Simulation summary

KSb (space group P21/c) / r2SCAN+rVV10 / electron effective mass: 0.51 electron masses
BiLuTe (space group P4/nmm, No. 129) / r2SCAN+rVV10 / share of sunlight that a flat surface absorbs: 48 % / plasmonic quality −ε1/ε2 at 633 nm: 0.00 / reflectance at 633 nm: 41 %